Simulation summary

[r2SCAN meta-GGA] InGa2Al2As2P3 (Cm) (remark: doubtful: it includes the strain energy of another functional's geometry): ΔH_mix relative to InGa2Al2As5 (Cm) and InGa2Al2P5 (Cm) = 3.017 meV per atom
[r2SCAN meta-GGA] InGa2Al2AsP4 (Cm) (remark: doubtful: it includes the strain energy of another functional's geometry): ΔH_mix relative to InGa2Al2As5 (Cm) and InGa2Al2P5 (Cm) = 4.245 meV per atom